Simulation summary

## Fm-3m BaTe(100) on P63mc CdS(11-20)
r2SCAN+rVV10 with HSE06 band edges results
ΔE_v (BaTe relative to CdS): 0.403 eV
ΔE_c (BaTe relative to CdS): 0.256 eV

## rhombohedral NaInS2(10-14) on a tetragonal tin dioxide (100) substrate
r2SCAN+rVV10 with HSE06 band edges results
ΔE_v (NaInS2 relative to SnO2): 2.50 eV
ΔE_c (NaInS2 relative to SnO2): 2.45 eV

## monoclinic gallium(III) selenide (010) on a tetragonal zinc germanium phosphide (110) substrate
r2SCAN+rVV10 with HSE06 band edges results
ΔE_v (Ga2Se3 relative to ZnGeP2): -0.718 eV
ΔE_c (Ga2Se3 relative to ZnGeP2): -0.529 eV

## P-3m1 Ge2Sb2Te5(0001) on I-42d AgAlS2(110)
r2SCAN+rVV10 with HSE06 band edges results
ΔE_v (Ge2Sb2Te5 relative to AgAlS2): 1.54 eV
ΔE_c (Ge2Sb2Te5 relative to AgAlS2): -1.32 eV

## silica(001) (P41212) on a fergusonite gadolinium niobate (110) substrate
r2SCAN+rVV10 with HSE06 band edges results
remark: 4f levels left out
ΔE_v (SiO2 relative to GdNbO4): -0.737 eV
ΔE_c (SiO2 relative to GdNbO4): 1.63 eV

## orthorhombic sodium tetrafluoroaluminate (010) on a cubic silicon(100) substrate
r2SCAN+rVV10 with HSE06 band edges results
ΔE_v (NaAlF4 relative to Si): -5.16 eV
ΔE_c (NaAlF4 relative to Si): 3.02 eV

## cubic zinc selenide (110) on a tetragonal lanthanum oxyfluoride (100) substrate
r2SCAN+rVV10 with HSE06 band edges results
ΔE_v (ZnSe relative to LaOF): 2.09 eV
ΔE_c (ZnSe relative to LaOF): -1.96 eV

## tetragonal PZT 50/50 (100) [perovskite (110)] on a cubic rubidium selenide (110) substrate
r2SCAN+rVV10 with HSE06 band edges results
ΔE_v (Pb2ZrTiO6 relative to Rb2Se): -0.961 eV